Simulation summary

According to DD-r2SCANH with spin-orbit coupling, MgIn2SnN4 [I-42m] has a calculated electronic band gap of 1.5 eV. At the r2SCAN+rVV10 level, La6Ga11TaO28 [C2] shows a theoretical density of 6.19 g/cc, an energy relative to the most stable decomposition products of 19 meV atom⁻¹ and an energy of cohesion of 5.99 eV atom⁻¹. Measurements on La3Ta0.5Ga5.5O14 (alloy, langasite type, P321) find a density of 6.12 g/cm³ (single crystal, 298 K). According to HSE06, as a correction to r2SCAN+rVV10, the alpha-NaAlO2(10-14) surface [No. 166] has a HSE06 depth of the valence band maximum below the vacuum level of 6.21 eV and an electron affinity χ of the lowest-energy surface calculated with HSE06 of -0.74 eV. According to r2SCAN, monoclinic Li2V6O13 [No. 12] has an elongation of the Wulff shape of 1.16, a flatness of the minimum-surface-energy crystal shape of 1.347, a percentage area of the main crystallographic form in the equilibrium habit of 37 %, a Wulff-shape surface energy Σγ_hkl A_hkl/ΣA_hkl of 0.75 J m-2 and an E_f of a 5 nm nanoparticle of -2.503 eV atom⁻¹. According to r2SCAN, a dilute Pt solute in Hf2GaN [P63/mmc] has an enthalpy of dissolution per Pt atom of -1.06 eV, a ΔH_sol(Pt) at saturation of 0.86 eV and a volume change per Pt solute atom of 0.8 Å^3. At the r2SCAN+rVV10 level, tetragonal AgCuZnGeTe4 [No. 82] shows a lowest energy change on exchanging the positions of two dissimilar atoms of -0.03 eV. At the r2SCAN level, orthorhombic Y2Al3 [No. 43] shows a net spin moment of 0.0 μB per atom. According to HSE06 with spin-orbit coupling where it matters, averaged at 300 K, over all directions, tetragonal CuGa2AsS2 [No. 119] has an avg. m_h* at the HSE06 level of 0.65 mₑ.